DFT results

| formula | symmetry | theory | result |
|---|---|---|---|
| Cs2RbTaS4 | P21/c | HSE06 | formation energy from the elements -1.43 eV/atom |
| LiLu2In | Fm-3m, cubic | r2SCAN | volume per atom 23.9 Å3/atom |